compound  space group  functional  result
monoclinic RhPt₂Ge₄  C2/m  DFT-r2SCAN  spectral position of the reflectivity minimum 420 nm; dip reflectivity R_dip 45 %
monoclinic CaPdAl₁₁  C2/m  DFT-r2SCAN  perceptual lightness L* 91; CIELAB a* (+ red, − green) 0.00; b* value -1; chroma in the CIE L*a*b* colour space 1